First-principles data

Q: What does DFT (r2SCAN) give for MgMn3Ru3As4(10-10) (P-6m2) (top layer Mg, then 2 Ru and, on the other side, top layer Mn, then 2 As)?
A: The mean specific surface energy is 1.46 J m⁻² and the directionally averaged mean tensile surface stress f is 1.2 N/m.

Q: What does hybrid DFT (HSE06) give for S_Sn in Sr2SnS4 (Ama2) (remark: further charges may be stable)?
A: The transition level (0/2+) above Ev is 1.29 eV, the transition level (0/2+) below Ec is 2.32 eV, the transition level (2−/0) above Ev is 2.19 eV and the transition level (2−/0) below Ec is 1.42 eV.

Q: What does DFT (r2SCAN) give for Sn and Ti on each other's sites in Ti9SnO20 (C2/m) (charge: 0)?
A: The close anti-site pair energy is -0.07 eV.

Task: estimate the DFT (r2SCAN) result for Gd2CBr(0001) (P63/mmc) (top layer half a plane of Br, then Gd).
Answer: magnetization integrated within the sphere around each topmost Gd atom 7.11 Bohr magnetons

Task: estimate the hybrid DFT (HSE06) result for Sn on Bi's site in BiGaTeO6 (P312).
Answer: transition level (1−/1+) above Ev 1.96 eV and transition level (1−/1+) below Ec 1.63 eV

Task: estimate the r2SCAN+rVV10 result for BiTeSe(10-1) (C2/m) (top layer Te, then Bi).
Answer: surface energy 0.4 J m⁻²

Task: estimate the r2SCAN with HSE06 band edges result for Ra_In in Ra2In2O5 (Ima2) (4b site (0.25, 0.56, 0.02), under growth conditions most favorable to the defect) (remark: further charges may be stable).
Answer: formation energy E_f of the defect with charge 0 for a Fermi level at the top of the valence band 1.57 eV and formation energy E_f of the defect with charge -1 for a Fermi level at the top of the valence band 2.77 eV

Q: What does DFT (r2SCAN) give for the (211) surface of LuCu2O4 (I41/a) (ending in O over Cu, from the bulk band edges)?
A: The valence band maximum below the vacuum level is 5.6 eV.